First-principles data

Crystal & Space group & System & Functional & Remark & Result \\
\hline
zinc-blende indium bismuthide & - & - & HSE12s & - & density of states within about 0.2 eV of the Fermi energy 0.023 states/eV per atom \\
ordered Ge0.125Si0.875 & R3 & on the lattice of SnSi7 & LDA & - & density of states within about 0.2 eV of the Fermi energy 0.140 states/eV per atom \\
TlCoF6 & R-3 & - & rMS-RPBEl & - & density of states within about 0.2 eV of the Fermi energy 0.571 states/eV per atom; spin polarisation near the Fermi level -99.76 %; maximum site-projected spin moment 3.164 μ_B \\
ZrSeTe & C2/m & -1.6% uniaxial strain along [100] & LDA & - & density of states within about 0.2 eV of the Fermi energy 0.161 states/eV per atom \\
BaRh2Sn & R-3m & -1.5% uniaxial strain along [0001] & LDA & - & density of states within about 0.2 eV of the Fermi energy 0.715 states/eV per atom; average Fermi velocity 4.319 10⁵ m/s \\
MnP-type PtGe & Pnma & - & mBEEF & - & density of states within about 0.2 eV of the Fermi energy 0.235 states/eV per atom \\
CuSi & Immm & at 5 GPa & PBEsol & - & density of states within about 0.2 eV of the Fermi energy 0.252 states/eV per atom; average Fermi velocity 8.288 10⁵ m/s \\
Al2In2PAs3 & C2/m & +3.6% biaxial strain in the (001) plane & LDA (VWN) & - & density of states within about 0.2 eV of the Fermi energy 0.423 states/eV per atom \\
α-Sr2VO4 & I4/mmm & - & TPSS & - & density of states within about 0.2 eV of the Fermi energy 0.321 states/eV per atom; spin polarisation near the Fermi level 86.31 %; maximum site-projected spin moment 0.829 μ_B \\
PtSeTe & P-3m1 & - & optB88-vdW & - & density of states within about 0.2 eV of the Fermi energy 0.394 states/eV per atom \\
Lu4CNO2 & I4/mmm & - & OFR2 & - & density of states within about 0.2 eV of the Fermi energy 0.162 states/eV per atom \\
HfPtSe3Te & P3m1 & -0.75% biaxial strain in the (0001) plane & LDA+SOC & - & density of states within about 0.2 eV of the Fermi energy 0.241 states/eV per atom \\
Zn3In2Te2 & R-3m & on the lattice of Ni3In2Te2 & r2SCAN & doubtful & density of states within about 0.2 eV of the Fermi energy 0.324 states/eV per atom \\
Ti3TaIn2 & P4/mmm & at 10 GPa & SOGGA11 & - & density of states within about 0.2 eV of the Fermi energy 0.695 states/eV per atom \\
Nb2Al & I4/mmm & on the lattice of Nb2In & PBEsol+SOC & - & density of states within about 0.2 eV of the Fermi energy 1.094 states/eV per atom; average Fermi velocity 2.893 10⁵ m/s \\
blue gold (AuIn2) & - & - & r2SCAN & - & density of states within about 0.2 eV of the Fermi energy 0.334 states/eV per atom; average Fermi velocity 11.99 10⁵ m/s; direction-averaged Drude plasma frequency 7.572 eV; (ρλ)_avg over directions 11.07 10⁻¹⁶ Ω m² \\
Ag2PtPd & P4/mmm & - & HSE06 & - & density of states within about 0.2 eV of the Fermi energy 0.269 states/eV per atom; average Fermi velocity 12.00 10⁵ m/s \\
Si7C & P-4m2 & -1.6% biaxial strain in the (110) plane & PBEsol & - & density of states within about 0.2 eV of the Fermi energy 0.063 states/eV per atom; strain energy per atom 5.510 meV atom⁻¹; mean in-plane stress (negative in compression) -3.213 GPa \\
HfZrCSe & P-6m2 & - & WC & - & density of states within about 0.2 eV of the Fermi energy 0.188 states/eV per atom \\
MoRu3 & P6_3/mmc & - & r2SCAN & - & density of states within about 0.2 eV of the Fermi energy 0.915 states/eV per atom \\
HfIrCu & Cmcm & -0.75% biaxial strain in the (010) plane & HSE06 & - & density of states within about 0.2 eV of the Fermi energy 0.448 states/eV per atom; strain energy per atom 1.429 meV atom⁻¹; mean in-plane stress (negative in compression) -2.059 GPa \\
Ti3Ge4Si2 & C222 & - & vdW-DF3-opt1 & - & density of states within about 0.2 eV of the Fermi energy 0.455 states/eV per atom \\
SiGe4C & I-4m2 & at 3 GPa & PBEsol & - & density of states within about 0.2 eV of the Fermi energy 0.083 states/eV per atom \\
MgIn3 & I4/mmm & - & OFR2 & - & density of states within about 0.2 eV of the Fermi energy 0.398 states/eV per atom; average Fermi velocity 12.25 10⁵ m/s \\
La2RhCuC & P4/mmm & - & HSE12+SOC & - & density of states within about 0.2 eV of the Fermi energy 0.310 states/eV per atom \\
MgHfPd2 & P4/mmm & - & rVV10 & - & density of states within about 0.2 eV of the Fermi energy 0.615 states/eV per atom; average Fermi velocity 5.465 10⁵ m/s \\
Y3ZnAl2 & P4/mmm & on the lattice of Sc3ZnAl2 & PBEsol & - & density of states within about 0.2 eV of the Fermi energy 0.476 states/eV per atom; direction-averaged Drude plasma frequency 2.990 eV; in-plane Drude plasma frequency 3.013 eV; intraband plasma energy for polarisation parallel to the c axis 2.943 eV; (ρλ)_avg over directions 23.18 10⁻¹⁶ Ω m²; ρ_0λ within the basal plane 21.07 10⁻¹⁶ Ω m² \\
CGeSi4 & P3m1 & - & r2SCAN & - & density of states within about 0.2 eV of the Fermi energy 0.098 states/eV per atom \\
In2Ga3N4Sb & R3m & - & BEEF-vdW & - & density of states within about 0.2 eV of the Fermi energy 0.128 states/eV per atom \\
ordered Ti2In0.5Ga0.5 & C2/m & - & AM05 & - & density of states within about 0.2 eV of the Fermi energy 0.872 states/eV per atom \\
ZrGa7 & Fm-3m & - & GAM & doubtful & density of states within about 0.2 eV of the Fermi energy 0.456 states/eV per atom \\
ZrWNb2N4 & P3m1 & - & r2SCAN & - & density of states within about 0.2 eV of the Fermi energy 0.385 states/eV per atom \\